With transition-state theory on HSE06-D3(BJ)//r2SCAN+rVV10 with a CCSD(T) cluster correction, we obtain for the reaction O-SiH(NMe2)(OH)* + H2O → O-SiH(OH)2* + HNMe2 (co-reactant's ligand exchange; following O-H* + SiH(NMe2)3 → O-SiH(NMe2)2* + HNMe2 and then O-SiH(NMe2)2* + H2O → O-SiH(NMe2)(OH)* + HNMe2; the grafted Si is bonded to one O of the surface) on OH-terminated α-cristobalite SiO₂(101) with 4.9 OH nm⁻² as single silanols (1.63 nm² cell) (remark: r2SCAN+rVV10 missed its lab check on barriers; a higher saddle may lie on the way) a log10 of the rate of crossing the barrier in s⁻¹ (from the gas at 1 Torr, per free site, 100 °C) of -0.8, a log10 of the rate of crossing the barrier in s⁻¹ (from the gas at 1 Torr, per free site, 200 °C) of -0.3, a log10 of the rate of crossing the barrier in s⁻¹ (from the gas at 1 Torr, per free site, 300 °C) of 0.0, a log10 of the rate of crossing the barrier in s⁻¹ (from the gas at 1 Torr, per free site, 400 °C) of 0.2, a log10 of the rate constant of crossing the barrier in s⁻¹ (from the adsorbed state, 100 °C) of -0.4 and a log10 of the rate constant of crossing the barrier in s⁻¹ (from the adsorbed state, 200 °C) of 2.3.